Simulation summary

TASK gives La substituting for Si near the interface of SiO$_2$ on Si$_3$N$_4$ (1.8 Å from interface 2 in a-SiO$_2$, coordinated by 1 N and 3 O) (remark: one site in one model; shallow levels aren't counted) a stable defect charge from VBM to CBM of amorphous Si$_3$N$_4$ of -1 e.